one Cl atom replacing one O atom in amorphous In-Ga-Zn oxide (In:Ga:Zn atomic ratio 4:2:3)
functional: HSE06 (relaxed in HSE06)
remark: a learned potential made the glass; not checked against measurements; some of the neutral vacancies are shallow in r2SCAN, and may ionise in a larger cell
standard deviation over sites of the Fermi level, counted upwards from the conduction band minimum, at which the ion takes two electrons and parts into a neutral O vacancy and a distant ion (charge +1): 0.18 eV

Cl on O's site in amorphous In-Ga-Zn oxide (In:Ga:Zn = 2:1:2)
functional: HSE06 (relaxed in HSE06)
remark: a learned potential made the glass; not checked against measurements; some of the neutral vacancies are shallow in r2SCAN, and may ionise in a larger cell
standard deviation over sites of the Fermi level, counted upwards from the conduction band minimum, at which the ion takes two electrons and parts into a neutral O vacancy and a distant ion (charge +1): 0.28 eV

F_O defect in amorphous InGaZnO4
functional: hybrid DFT (HSE06)
remark: a learned potential made the glass; not checked against measurements; some of the neutral vacancies are shallow in r2SCAN, and may ionise in a larger cell
standard deviation over sites of the Fermi level, counted upwards from the conduction band minimum, at which the ion takes two electrons and parts into a neutral O vacancy and a distant ion (charge +1): 0.23 eV

one F atom replacing one O atom in amorphous In-Ga-Zn oxide (In:Ga:Zn atomic ratio 5:1:6)
functional: DFT (r2SCAN)
remark: a learned potential made the glass; not checked against measurements; some of the neutral vacancies are shallow in r2SCAN, and may ionise in a larger cell
standard deviation over sites of the Fermi level, counted upwards from the conduction band minimum, at which the ion takes two electrons and parts into a neutral O vacancy and a distant ion (charge +1): 0.25 eV